Computed values

According to rev-vdW-DF2//r²SCAN+rVV10, the reaction SiH4(g) → SiH3* + H* (dissociative adsorption) at two neighbouring top atoms (bare Si and bare Si) on hydrogen-passivated silicon (111) surface outside the reaction site (1.15 nm² cell) (remark: not checked against measurements) has a pre-reaction adsorption energy, negative when bound of -0.24 eV and an energy change on going from the separated reactants to the product of -2.51 eV.